First-principles data

[HSE06] Ga4N2PAs (#6), Mg_Ga defect (site 1 of 4), 1 in every 16 substituted (remark: doubtful: it includes the strain energy of another functional's geometry): substitution energy = 0.4 eV
[PBEsol] Ag4SnBi (#216): density of states within about 0.4 eV of the Fermi level = 0.319 states/eV per atom